According to r²SCAN, an O atom (bonded to 1 In, 1 Ga and 2 Zn; 3.16 Å from the defect) at an O vacancy (charge 0; the missing O was bonded to 2 In, 1 Ga and 1 Zn; nearest metals Ga at 1.5 Å, Zn at 1.8 Å, In at 2.0 Å, In at 2.5 Å and Zn at 3.3 Å) in amorphous InGaZnO4 quenched at 3 K/ps (remark: such values missed their lab check; a learned potential made the glass) has a quadrupole coupling C_Q of ¹⁷O of 2.88 MHz and a field-gradient asymmetry η of 0.22.
At the HSE06 ΔSCF on r²SCAN+rVV10 geometries level, a C atom (bonded to 2 H, C and Ru) of intact adsorbed (2,4-dimethylpentadienyl)(ethylcyclopentadienyl)ruthenium on dehydrated amorphous SiO2 with strained, exposed Si sites and 1.4 free OH/nm² (coverage = 0.69/nm2) (remark: not checked against measurements; one small patch, and a learned potential made the glass; the surface is metastable, as it has a lower form) shows a core-level C 1s binding-energy shift (relative to C bonded to 2 H, C and Ru in gaseous Ru(EtCp)(dmpd)) of 1.44 eV.